## GeH₄ on hydroxylated wurtzite-phase ZnO(0001) carrying 5.6 μ-OH groups per nm², 0.92 intact molecules per nm²
r2SCAN+rVV10 results
remark: the slab has an unscreened polarization field
min. nonbonded d(H···Zn), H in adsorbate, Zn in surface: 2.54 Å
largest change in Ge-H bond length on adsorption: 0.010 Å